Within r2SCAN, BiMg<sub>3</sub>Sb (10-12) (P3m1) is found to have a surface energy of 0.41 J/m².
Within r2SCAN, the (100) surface of Ta2NiAs (P21/m) (no spin) is found to have a surface energy of 1.87 J/m².